First-principles data

Formula	Space group	Case	Theory	Result
Zr2FeZn3	P63/mmc	-	SOGGA11	volume 16.9 Å³ per atom
In$_2$Ga$_5$PSb$_6$	R3m, rhombohedral	under uniaxial strain of +3.6% in the [0001] direction	BLYP	calculated band gap 0.00 eV
SrAuNiBiSb	P4/nmm, tetragonal	-	r2SCAN meta-GGA	reflectance at 589 nm 44.76 %; extinction coefficient at 589 nm 2.415; refractive index at 193 nm 1.296; extinction coefficient at 193 nm 1.958
TaMnNiRh	I$\bar{4}$m2, tetragonal	under uniaxial strain of -0.75% in the [001] direction	PBEsol+DMFT	largest lasting moment of a d shell in the paramagnet 2.614 μB; largest instantaneous moment of a d shell 3.021 μB